a-InGaZnO4, Ga atom (with a share of the trapped electrons; neighbours O at 1.88, 1.88, 1.90, 2.07 and 2.09 Å; nearest metal In at 2.93 Å; 2.24 Å from the defect) at an O vacancy (charge 0; the missing O was bonded to 3 In and 1 Ga; nearest metals In at 1.7 Å, In at 2.2 Å, Ga at 2.2 Å, In at 2.3 Å and Ga at 3.5 Å) by r2SCAN (remark: not checked against measurements; a learned potential made the glass; it may ionize in a larger cell; with the core hole its sign may differ) => Ga 1s binding energy shift in the initial-state approximation, relative to the Ga mean in the pristine film -0.02 eV, Ga 1s binding energy shift in the initial-state approximation, relative to the same atom without the defect 0.25 eV